Relaxed structures from a DFT study of Zn on Ga's site at the Sb core of the 90° Shockley partial in GaSb (F-43m)

They can include metastable forms and reference structures, such as a clean host or a free molecule. Learned potentials proposed many of the starting structures, and made any amorphous part.

The defect in the dipole's cell (Ga287Sb288Zn, charge -1), relaxed in r2SCAN:
576
Lattice="21.2393 -21.3152 0.0118 23.7565 21.3152 -0.032 0 0 17.3492" pbc="T T T"
Sb 22.119 -18.207 0.012
Ga 24.596 -17.307 0.01
Sb 24.491 -14.651 0.007
Sb 16.973 -14.638 0.01
Ga 19.483 -13.75 0.013
Sb 11.88 -11.094 0.021
Sb 19.444 -11.088 0.01
Ga 21.954 -10.207 0.006
Sb 21.982 -7.547 0.009
Ga 24.49 -6.66 0.002
Ga 31.944 -6.725 -0.001
Ga 9.302 -6.617 0.017
Ga 16.984 -6.646 0
Sb 31.961 -4.065 0.003
Sb 9.212 -3.953 0.018
Sb 24.616 -3.999 0.002
Ga 4.145 -3.1 0.018
Ga 19.66 -3.11 0
Sb 20.015 -0.463 0
Ga 1.226 0.45 0.034
Sb 22.856 3.101 -0.004
Sb 38.348 3.062 0.006
Sb 15.518 3.232 -0.004
Ga 25.38 4.009 -0.004
Ga 40.843 4.017 -0.01
Ga 17.996 4.054 0
Sb 33.096 6.608 0.024
Sb 18.065 6.686 0.003
Sb 25.499 6.667 -0.002
Ga 35.626 7.526 -0.006
Ga 20.549 7.564 -0.004
Ga 28.02 7.551 0.002
Sb 20.573 10.21 0
Sb 28.061 10.214 -0.002
Ga 15.607 11.044 0.028
Ga 23.058 11.108 -0.008
Ga 30.578 11.101 0.012
Sb 23.022 13.764 -0.011
Sb 30.554 13.771 -0.005
Ga 18.055 14.57 -0.012
Ga 25.512 14.658 -0.012
Sb 25.407 17.315 -0.019
Ga 20.396 18.18 -0.017
Sb 3.77 -0.445 0.099
Ga 8.6 0.433 0.077
Ga 33.071 3.914 0.071
Sb 15.589 13.68 0.069
Ga 34.459 -3.274 0.18
Ga 14.95 0.674 0.34
Sb 34.982 -0.691 0.694
Ga 12.661 0.663 1.338
Sb 37.62 -0.66 1.918
Sb 13.228 -3.859 2.002
Sb 11.879 3.154 2.021
Sb 30.629 -11.094 2.139
Ga 13.173 -6.547 2.094
Ga 15.86 -3.046 2.141
Sb 31.103 -0.502 2.119
Ga 26.285 0.456 2.09
Ga 42.508 0.47 2.14
Ga 7.032 4.058 2.12
Ga 14.29 4.144 2.132
Ga 9.42 7.595 2.093
Sb 21.65 17.288 2.15
Ga 24.117 18.195 2.148
Sb 18.387 -18.193 2.179
Ga 20.877 -17.293 2.182
Sb 20.753 -14.641 2.177
Sb 28.192 -14.619 2.151
Ga 15.656 -13.795 2.18
Ga 23.247 -13.754 2.172
Sb 15.65 -11.106 2.172
Sb 23.204 -11.1 2.17
Ga 33.132 -10.288 2.158
Ga 10.621 -10.159 2.193
Ga 18.175 -10.208 2.181
Ga 25.696 -10.203 2.168
Sb 33.113 -7.663 2.168
Sb 25.719 -7.552 2.168
Sb 10.634 -7.462 2.18
Sb 18.21 -7.535 2.188
Ga 20.739 -6.66 2.179
Ga 28.219 -6.681 2.151
Sb 5.455 -3.965 2.195
Sb 20.868 -3.997 2.184
Sb 28.307 -4.022 2.16
Ga 37.999 -3.277 2.167
Ga 30.805 -3.165 2.177
Ga 23.397 -3.098 2.166
Ga 7.963 -3.017 2.231
Sb 16.415 -0.433 2.242
Sb 23.732 -0.447 2.151
Ga 18.907 0.444 2.201
Ga 5.083 0.46 2.249
Sb 4.596 3.103 2.168
Sb 19.15 3.099 2.171
Sb 26.637 3.105 2.152
Ga 36.93 3.858 2.168
Ga 21.646 3.999 2.168
Ga 29.207 3.97 2.161
Sb 29.294 6.645 2.163
Sb 36.883 6.569 2.156
Sb 21.763 6.655 2.165
Sb 14.354 6.752 2.168
Ga 31.838 7.508 2.206
Ga 16.848 7.558 2.175
Ga 24.26 7.562 2.166
Sb 16.856 10.189 2.189
Sb 24.303 10.222 2.164
Sb 31.866 10.204 2.179
Ga 19.33 11.085 2.171
Ga 26.807 11.119 2.164
Sb 19.294 13.731 2.17
Sb 26.787 13.781 2.16
Ga 21.765 14.635 2.161
Ga 29.294 14.686 2.167
Sb 23.771 20.854 2.159
Ga 35.588 -6.823 2.277
Sb 34.285 3.008 2.292
Sb 35.556 -4.19 2.373
Sb 7.675 -0.355 2.414
Ga 33.548 0.438 2.612
Sb 12.67 -0.379 3.87
Ga 12.081 -2.972 4.226
Sb 41.224 -0.466 4.246
Ga 29.875 0.443 4.24
Ga 38.647 0.447 4.202
Ga 10.674 4.11 4.22
Sb 10.657 6.737 4.248
Sb 22.129 -18.202 4.35
Sb 16.97 -14.652 4.343
Sb 24.484 -14.654 4.342
Ga 19.482 -13.761 4.343
Ga 26.963 -13.764 4.335
Sb 19.448 -11.1 4.341
Sb 26.911 -11.119 4.334
Ga 29.395 -10.251 4.318
Ga 14.392 -10.158 4.329
Ga 21.959 -10.216 4.339
Sb 21.991 -7.557 4.338
Sb 29.383 -7.619 4.329
Sb 14.408 -7.464 4.303
Ga 31.886 -6.855 4.334
Ga 24.497 -6.661 4.335
Sb 31.879 -4.237 4.33
Sb 24.613 -4.004 4.331
Ga 19.623 -3.087 4.348
Ga 27.121 -3.114 4.327
Sb 27.386 -0.457 4.302
Ga 1.247 0.46 4.328
Sb 15.439 3.094 4.275
Sb 22.87 3.103 4.333
Sb 38.316 3.093 4.32
Sb 8.207 3.23 4.323
Ga 17.924 3.98 4.333
Ga 25.396 4.006 4.323
Ga 40.84 4.003 4.307
Sb 18.037 6.633 4.34
Sb 25.515 6.671 4.327
Ga 20.525 7.529 4.333
Ga 35.627 7.508 4.336
Ga 13.131 7.598 4.335
Ga 28.036 7.566 4.326
Sb 13.12 10.219 4.34
Sb 20.562 10.181 4.333
Sb 28.086 10.239 4.327
Ga 23.046 11.092 4.334
Ga 30.609 11.149 4.337
Sb 23.014 13.749 4.329
Sb 30.619 13.837 4.328
Ga 18.054 14.591 4.347
Ga 25.502 14.644 4.326
Sb 25.385 17.299 4.318
Ga 20.405 18.197 4.314
Ga 24.605 -17.302 4.351
Sb 11.88 -11.106 4.354
Ga 16.956 -6.608 4.353
Ga 9.387 -6.495 4.358
Sb 39.214 -4.075 4.362
Sb 17.047 -3.936 4.362
Sb 9.413 -3.785 4.359
Ga 4.113 -3.114 4.351
Sb 3.756 -0.455 4.351
Sb 19.993 -0.441 4.422
Ga 15.157 0.425 4.391
Ga 22.544 0.451 4.358
Sb 30.433 3.062 4.357
Sb 33.089 6.594 4.406
Ga 15.62 11.029 4.366
Sb 15.605 13.656 4.408
Ga 34.29 -3.297 4.543
Ga 33.054 3.896 4.467
Ga 8.79 0.663 4.689
Sb 33.8 -0.7 5.068
Ga 11.073 0.652 5.692
Sb 31.149 -0.675 6.262
Sb 37.66 -0.509 6.435
Ga 42.489 0.454 6.42
Sb 11.819 3.141 6.369
Ga 9.432 7.579 6.439
Sb 18.359 -18.205 6.513
Ga 20.857 -17.308 6.517
Sb 20.741 -14.651 6.517
Sb 28.191 -14.61 6.52
Ga 23.238 -13.767 6.515
Ga 15.703 -13.743 6.51
Sb 15.673 -11.072 6.494
Sb 23.193 -11.111 6.512
Sb 30.633 -11.101 6.488
Ga 33.122 -10.252 6.521
Ga 10.622 -10.165 6.523
Ga 18.196 -10.197 6.507
Ga 25.685 -10.22 6.504
Sb 25.701 -7.571 6.507
Sb 33.107 -7.626 6.53
Sb 10.633 -7.469 6.523
Sb 18.228 -7.535 6.501
Ga 20.753 -6.66 6.504
Ga 28.199 -6.717 6.509
Ga 13.168 -6.551 6.493
Sb 28.257 -4.072 6.505
Sb 5.428 -4 6.51
Sb 20.882 -4.002 6.501
Sb 13.217 -3.86 6.482
Ga 30.75 -3.281 6.488
Ga 37.956 -3.176 6.511
Ga 23.411 -3.104 6.503
Ga 7.923 -3.046 6.507
Sb 23.757 -0.455 6.515
Ga 26.265 0.474 6.494
Sb 4.597 3.116 6.51
Sb 19.126 3.089 6.507
Sb 26.618 3.12 6.503
Ga 14.307 3.999 6.459
Ga 21.637 3.985 6.498
Ga 29.168 4.009 6.495
Ga 37.037 3.987 6.527
Ga 7.044 4.071 6.519
Sb 14.332 6.646 6.481
Sb 21.757 6.647 6.502
Sb 29.278 6.673 6.504
Sb 36.949 6.657 6.502
Ga 16.817 7.521 6.508
Ga 24.259 7.546 6.497
Ga 31.816 7.548 6.541
Sb 16.844 10.162 6.531
Sb 24.3 10.207 6.499
Sb 31.858 10.229 6.515
Ga 19.325 11.055 6.501
Ga 26.804 11.099 6.497
Sb 19.303 13.701 6.498
Sb 26.775 13.761 6.493
Ga 21.764 14.641 6.495
Ga 29.279 14.656 6.491
Sb 21.654 17.3 6.488
Ga 24.125 18.207 6.487
Sb 23.798 20.869 6.463
Ga 35.595 -6.811 6.582
Ga 15.813 -3.006 6.555
Sb 7.335 -0.431 6.612
Ga 18.679 0.448 6.582
Ga 4.855 0.455 6.558
Sb 34.518 3.059 6.637
Sb 35.562 -4.178 6.654
Sb 16.074 -0.347 6.739
Ga 35.231 0.483 6.952
Sb 11.072 -0.409 8.202
Ga 30.14 0.453 8.544
Sb 14.444 -7.514 8.639
Ga 11.711 -3.001 8.552
Sb 27.556 -0.461 8.595
Sb 41.381 -0.469 8.626
Ga 38.897 0.432 8.555
Sb 30.471 3.096 8.634
Ga 10.688 4.091 8.557
Sb 10.648 6.716 8.608
Ga 13.135 7.553 8.643
Sb 22.119 -18.207 8.687
Ga 24.596 -17.307 8.686
Sb 24.49 -14.651 8.683
Sb 16.972 -14.638 8.684
Ga 19.483 -13.75 8.687
Ga 26.958 -13.714 8.677
Sb 11.88 -11.094 8.695
Sb 19.444 -11.088 8.683
Sb 26.925 -11.074 8.676
Ga 14.405 -10.192 8.668
Ga 21.954 -10.207 8.68
Ga 29.42 -10.202 8.662
Sb 29.434 -7.558 8.681
Sb 21.982 -7.547 8.679
Ga 24.49 -6.661 8.678
Ga 31.942 -6.721 8.71
Ga 9.302 -6.617 8.692
Ga 16.984 -6.646 8.674
Sb 31.958 -4.062 8.704
Sb 39.204 -4.106 8.655
Sb 9.212 -3.953 8.693
Sb 17.107 -3.986 8.669
Sb 24.616 -3.999 8.676
Ga 4.145 -3.1 8.692
Ga 19.66 -3.11 8.675
Ga 27.131 -3.106 8.677
Sb 20.014 -0.463 8.676
Ga 1.226 0.45 8.71
Ga 22.528 0.453 8.659
Sb 8.27 3.11 8.658
Sb 22.856 3.101 8.672
Sb 38.347 3.061 8.68
Sb 15.518 3.232 8.673
Ga 33.072 3.913 8.744
Ga 25.38 4.009 8.671
Ga 40.843 4.017 8.664
Ga 17.996 4.054 8.675
Sb 33.096 6.607 8.697
Sb 18.065 6.686 8.68
Sb 25.499 6.667 8.673
Ga 35.627 7.526 8.669
Ga 20.549 7.564 8.672
Ga 28.02 7.55 8.677
Sb 13.126 10.174 8.655
Sb 20.573 10.21 8.677
Sb 28.061 10.214 8.673
Ga 15.607 11.044 8.696
Ga 23.058 11.108 8.667
Ga 30.578 11.101 8.687
Sb 15.588 13.679 8.741
Sb 23.022 13.764 8.665
Sb 30.554 13.771 8.67
Ga 18.054 14.567 8.655
Ga 25.512 14.658 8.663
Sb 25.407 17.315 8.656
Ga 20.397 18.18 8.658
Sb 3.769 -0.445 8.774
Ga 8.6 0.433 8.752
Ga 34.458 -3.275 8.873
Ga 14.949 0.674 9.016
Sb 34.979 -0.69 9.375
Ga 12.66 0.665 10.014
Sb 37.62 -0.663 10.594
Sb 13.229 -3.858 10.677
Sb 11.879 3.155 10.697
Sb 28.192 -14.619 10.828
Ga 23.245 -13.756 10.848
Sb 15.651 -11.106 10.846
Sb 23.201 -11.102 10.844
Sb 30.633 -11.087 10.827
Ga 33.134 -10.257 10.819
Ga 25.691 -10.203 10.848
Sb 25.713 -7.552 10.84
Ga 13.174 -6.546 10.769
Sb 28.316 -4.028 10.838
Ga 37.99 -3.282 10.843
Ga 23.399 -3.1 10.843
Ga 15.861 -3.045 10.816
Sb 31.105 -0.494 10.792
Sb 23.734 -0.448 10.825
Ga 26.286 0.456 10.768
Ga 42.506 0.47 10.815
Sb 4.596 3.102 10.844
Sb 19.15 3.1 10.847
Sb 26.638 3.105 10.826
Ga 36.931 3.861 10.842
Ga 21.646 3.999 10.844
Ga 29.208 3.969 10.835
Ga 7.032 4.059 10.795
Ga 14.289 4.15 10.807
Sb 29.294 6.645 10.836
Sb 36.884 6.571 10.831
Sb 21.762 6.655 10.841
Sb 14.35 6.758 10.844
Ga 9.418 7.605 10.77
Ga 16.844 7.563 10.848
Ga 24.26 7.562 10.841
Sb 24.302 10.222 10.84
Ga 19.324 11.086 10.845
Ga 26.806 11.118 10.839
Sb 19.286 13.732 10.845
Sb 26.786 13.781 10.835
Ga 21.758 14.634 10.835
Ga 29.293 14.686 10.842
Sb 21.648 17.287 10.825
Ga 24.115 18.194 10.822
Sb 23.769 20.852 10.833
Sb 18.385 -18.194 10.853
Ga 20.875 -17.294 10.857
Sb 20.751 -14.642 10.851
Ga 15.656 -13.794 10.854
Ga 10.622 -10.159 10.868
Ga 18.176 -10.208 10.855
Sb 33.094 -7.65 10.87
Sb 10.634 -7.461 10.855
Sb 18.212 -7.535 10.861
Ga 35.562 -6.837 10.938
Ga 20.742 -6.661 10.852
Ga 28.213 -6.692 10.863
Sb 5.454 -3.965 10.87
Sb 20.869 -3.997 10.858
Ga 30.814 -3.155 10.893
Ga 7.962 -3.017 10.905
Sb 16.415 -0.431 10.918
Ga 18.908 0.444 10.877
Ga 5.082 0.459 10.925
Ga 31.839 7.508 10.88
Sb 16.849 10.194 10.865
Sb 31.867 10.204 10.853
Sb 34.288 3.012 10.966
Sb 35.552 -4.199 11.061
Sb 7.674 -0.355 11.089
Ga 33.547 0.446 11.292
Sb 12.67 -0.378 12.545
Ga 12.081 -2.972 12.901
Sb 41.221 -0.466 12.92
Ga 29.877 0.448 12.916
Ga 38.644 0.447 12.877
Ga 10.673 4.115 12.895
Sb 10.655 6.742 12.923
Sb 22.126 -18.205 13.024
Ga 24.602 -17.306 13.025
Sb 16.969 -14.652 13.017
Sb 24.479 -14.659 13.017
Ga 19.481 -13.762 13.018
Ga 26.956 -13.766 13.01
Sb 11.881 -11.104 13.029
Sb 19.447 -11.101 13.016
Sb 26.907 -11.127 13.009
Ga 14.394 -10.157 13.004
Ga 21.957 -10.217 13.014
Ga 29.375 -10.22 12.992
Sb 21.989 -7.558 13.013
Sb 29.418 -7.607 13.003
Sb 14.41 -7.463 12.977
Zn 31.884 -6.867 13.009
Ga 24.494 -6.664 13.01
Ga 16.958 -6.608 13.027
Ga 9.387 -6.495 13.032
Sb 31.876 -4.281 12.999
Sb 39.21 -4.076 13.037
Sb 24.617 -4.006 13.005
Sb 17.049 -3.936 13.037
Sb 9.413 -3.785 13.034
Ga 4.111 -3.115 13.026
Ga 19.626 -3.088 13.023
Ga 27.127 -3.118 13.001
Sb 3.755 -0.456 13.026
Sb 27.39 -0.46 12.977
Ga 1.244 0.458 13.002
Ga 22.546 0.45 13.033
Sb 15.437 3.1 12.95
Sb 22.871 3.102 13.007
Sb 30.434 3.066 13.032
Sb 38.315 3.094 12.995
Sb 8.207 3.231 12.997
Ga 17.923 3.984 13.008
Ga 25.397 4.005 12.998
Ga 40.838 4.003 12.982
Sb 18.033 6.637 13.015
Sb 25.515 6.67 13.002
Ga 20.522 7.531 13.008
Ga 35.628 7.51 13.01
Ga 13.126 7.614 13.009
Ga 28.037 7.564 13.001
Sb 13.106 10.233 13.014
Sb 20.557 10.183 13.007
Sb 28.087 10.238 13.002
Ga 15.607 11.038 13.04
Ga 23.042 11.092 13.008
Ga 30.609 11.148 13.011
Sb 23.009 13.748 13.004
Sb 30.619 13.837 13.003
Ga 18.039 14.589 13.022
Ga 25.497 14.642 13
Sb 25.383 17.298 12.993
Ga 20.401 18.196 12.989
Sb 19.994 -0.442 13.097
Ga 15.156 0.429 13.065
Ga 33.056 3.899 13.142
Sb 33.091 6.596 13.081
Sb 15.588 13.663 13.082
Ga 34.254 -3.296 13.217
Ga 8.79 0.664 13.364
Sb 33.802 -0.692 13.746
Ga 11.072 0.654 14.367
Sb 31.152 -0.67 14.937
Sb 11.818 3.143 15.043
Sb 30.638 -11.091 15.148
Ga 28.193 -6.73 15.146
Ga 30.758 -3.278 15.123
Sb 37.658 -0.507 15.11
Ga 42.487 0.454 15.094
Ga 14.304 4.007 15.134
Ga 9.429 7.591 15.112
Sb 23.797 20.868 15.138
Sb 18.358 -18.206 15.188
Ga 20.856 -17.309 15.191
Sb 20.739 -14.653 15.192
Sb 28.191 -14.609 15.193
Ga 23.236 -13.768 15.188
Ga 15.704 -13.741 15.185
Sb 15.675 -11.071 15.169
Sb 23.19 -11.113 15.187
Ga 10.622 -10.165 15.197
Ga 18.197 -10.197 15.182
Ga 25.68 -10.22 15.173
Ga 33.126 -10.221 15.207
Sb 25.694 -7.571 15.185
Sb 33.093 -7.611 15.174
Sb 10.633 -7.468 15.197
Sb 18.23 -7.535 15.177
Ga 20.756 -6.66 15.18
Ga 13.169 -6.551 15.168
Sb 28.265 -4.079 15.176
Sb 5.427 -4 15.184
Sb 20.883 -4.002 15.176
Sb 13.218 -3.86 15.157
Ga 37.947 -3.177 15.184
Ga 23.413 -3.106 15.175
Ga 7.922 -3.046 15.181
Ga 15.813 -3.006 15.229
Sb 23.759 -0.456 15.189
Ga 4.854 0.454 15.232
Ga 26.268 0.473 15.166
Sb 4.596 3.115 15.184
Sb 19.126 3.09 15.18
Sb 26.62 3.119 15.178
Ga 21.637 3.986 15.172
Ga 29.169 4.008 15.171
Ga 37.038 3.991 15.202
Ga 7.043 4.072 15.194
Sb 21.756 6.647 15.175
Sb 14.327 6.655 15.155
Sb 29.279 6.672 15.18
Sb 36.95 6.66 15.177
Ga 16.813 7.527 15.184
Ga 24.259 7.546 15.171
Ga 31.816 7.548 15.216
Sb 16.837 10.167 15.204
Sb 24.299 10.206 15.172
Sb 31.859 10.229 15.19
Ga 19.319 11.056 15.177
Ga 26.803 11.098 15.171
Sb 19.295 13.702 15.173
Sb 26.774 13.76 15.166
Ga 21.757 14.641 15.17
Ga 29.278 14.656 15.165
Sb 21.652 17.3 15.162
Ga 24.122 18.206 15.162
Ga 35.571 -6.825 15.269
Sb 35.557 -4.185 15.314
Sb 7.335 -0.431 15.287
Ga 18.68 0.449 15.256
Sb 34.519 3.067 15.314
Sb 16.075 -0.347 15.412
Ga 35.231 0.493 15.624
Sb 11.072 -0.409 16.876
Ga 11.711 -3.001 17.226
Ga 38.898 0.433 17.227
Ga 30.144 0.451 17.213
Ga 10.687 4.092 17.231
Ga 26.958 -13.714 17.349
Sb 26.926 -11.074 17.345
Ga 14.405 -10.192 17.343
Ga 29.421 -10.201 17.318
Sb 29.435 -7.557 17.331
Sb 14.444 -7.514 17.314
Sb 39.203 -4.104 17.327
Sb 17.107 -3.986 17.343
Ga 27.131 -3.106 17.335
Sb 27.558 -0.46 17.269
Sb 41.382 -0.469 17.301
Ga 22.529 0.453 17.332
Sb 8.27 3.11 17.332
Sb 30.472 3.095 17.313
Sb 10.648 6.717 17.278
Ga 13.135 7.555 17.324
Sb 13.126 10.177 17.331
